DFT results

1. Si substituting for Ga near the a-SiO2/a-InGaZnO4 interface, 1.8 Å into the amorphous InGaZnO4 from interface 2, at a site bonded to 5 O, Fermi level at the VBM of amorphous InGaZnO4, against Si and α-Ga: HISS (remark: one site in one model; not converged with the cell's size; a hybrid's energy for a metal is a doubtful reference; not checked against measurements) formation energy (charge +1) -4.78 eV
2. CHCC adspecies on the Al termination of NiAl(100): optB88-vdW//rev-vdW-DF2 (remark: the same calculation in rev-vdW-DF2 missed its lab check) formation energy (against CH4(g) and H2(g)) 3.41 eV
3. CH2 adsorbed on Ru(0001) precovered with 2.9 PF3 per nm², 1.02 nm² cell: RPBE//rev-vdW-DF2 (remark: the same calculation in rev-vdW-DF2 missed its lab check on clean surfaces) formation energy (against CH4(g) and H2(g)) 1.05 eV, change in adsorption energy from the clean surface (positive if weaker) 0.11 eV
4. F_O in a-InGaZnO4, on a threefold O site with In neighbors at 2.05, 2.06 and 2.12 Å in the pristine host, Fermi energy at the conduction band edge, with respect to ½F2 and ½O2: hybrid DFT (HSE06) (remark: a learned potential made the glass; not checked against measurements; one site in one model; includes a lasting rearrangement of the glass) formation energy (charge -1) 1.27 eV
5. RuO on the mixed aluminum/ruthenium-terminated RuAl (110) surface: r2SCAN+rVV10//rev-vdW-DF2 (remark: the same calculation in rev-vdW-DF2 missed its lab check; some starts fell apart, so it may be short-lived; the slab's lower magnetic state isn't used) formation energy (against Ru(s), H2O(g) and H2(g)) 1.44 eV
6. OH adsorbed on Mo(110) with a precoverage of 1.7 C6H6 nm⁻², A = 1.75 nm²: optB88-vdW//rev-vdW-DF2 (remark: the same calculation in rev-vdW-DF2 missed its lab check on clean surfaces) formation energy (against H2O(g) and H2(g)) -1.35 eV
7. H adatom on N-precovered, Si-terminated Mo3Si(110) (11.8 N/nm²), A = 1.35 nm²: r2SCAN+rVV10//rev-vdW-DF2 (remark: the same calculation in rev-vdW-DF2 missed its lab check on clean surfaces; the surface itself rearranges; the layer rearranges into a higher form than its reference, and a lower one may exist; the layer has a lower arrangement that the search missed; may include a further rebuilding of the surface) formation energy (against H2(g)) -1.07 eV, change in adsorption energy from the clean surface (positive if weaker) -0.93 eV
8. CH3CH(CH2)CH3 on the Al-terminated (110) surface of D0₂₃ ZrAl3: optB88-vdW//rev-vdW-DF2 (remark: the same calculation in rev-vdW-DF2 missed its lab check) formation energy (against CH4(g) and H2(g)) 1.93 eV
9. AlH2 adspecies on the Al termination of Ni2Al3(10-11): rev-vdW-DF2 (remark: this method missed its lab check) formation energy (against Al(s) and H2(g)) -0.55 eV
10. adsorbed CH3O on Rh(111) with preadsorbed F at 9.9 atoms/nm², A = 1.01 nm²: rev-vdW-DF2 (remark: this method missed its lab check on clean surfaces) formation energy (against CH4(g), H2O(g) and H2(g)) 0.66 eV, change in adsorption energy from the clean surface (positive if weaker) -0.18 eV
11. near-interfacial N_i defect in an a-Al2O3/a-InGa3Zn2O8 stack, 0.7 Å into the amorphous InGa3Zn2O8 from interface 2, bonded to 1 In + 2 O at charge +3, bonded to 1 Ga + 1 O + 2 Zn at charge -1, Fermi level at the VBM of amorphous InGa3Zn2O8, against N2 molecules: DFT (r2SCAN) (remark: one site in one model; includes a wider rearrangement of the stack; not checked against measurements) formation energy (charge +2) 0.20 eV, formation energy (charge +1) 1.53 eV
12. oxygen vacancy (V_O) close to the interface between amorphous Y2O3 and amorphous SiO2, depth 5.3 Å from interface 1 into amorphous Y2O3, site bonded to 3 Y, EF at VBM(a-Y2O3), relative to gas-phase O2 molecules: hybrid DFT (HSE06) (remark: one site in one model; a lower structure may be missing; not checked against measurements) formation energy (charge +2) -1.36 eV
13. CH3N(CH2)CHCH adsorbed on Co/Si-terminated CoSi2(110): RPBE//rev-vdW-DF2 (remark: the same calculation in rev-vdW-DF2 missed its lab check) formation energy (against CH4(g), NH3(g) and H2(g)) 5.50 eV
14. CCHCH2CHCCHCO adsorbed on Pt(111): optB88-vdW//rev-vdW-DF2 (remark: the same calculation in rev-vdW-DF2 missed its lab check) formation energy (against CH4(g), H2O(g) and H2(g)) 7.03 eV
15. an O vacancy near the interface of amorphous Al2O3 on bixbyite In2O3(001), 1.1 Å into the amorphous Al2O3 from interface 2, at a site bonded to 3 Al + 1 In, Fermi level at the VBM of bixbyite In2O3, against O2 molecules: hybrid DFT (HSE06) (remark: one site in one model; a charge may be bound only by the small cell; not checked against measurements) formation energy (charge +1) 1.98 eV
16. interstitial O near the interface of SiO2 on Si0.75Ge0.25(001) strained to Si, 2.4 Å into the amorphous SiO2 from interface 1, bonded to 2 Si at charge 0, bonded to 2 Si at charge -2, Fermi level at the VBM of Si0.75Ge0.25, against O2 molecules: DFT (r2SCAN) (remark: one site in one model; the defect moves or rebonds away from this site; its depth differs with its charge; not checked against measurements) formation energy (charge -1) 0.96 eV